Calculated properties

- aqueous Si–Ge hydrolysis (cluster: SiH$_{2}$(OH)-GeH$_{3}$, model for: SiGe, reagent: H2O, assisting species: NH$_{3}$), 3 additional explicit water molecules, 1 M etchant, associative mechanism: r2SCAN-D4/SMD//B3LYP-D4 (remark: this method missed its lab check; ωB97M-V's barriers for Ge and SiGe are far above those from measured etch rates) ΔG‡ at 25 °C (maximum rise in G from the reactants or any prior minimum) 41.0 kJ mol⁻¹, per-bond log10 TST rate (rate in s⁻¹) for 1 M etchant at T = 25 °C 5.6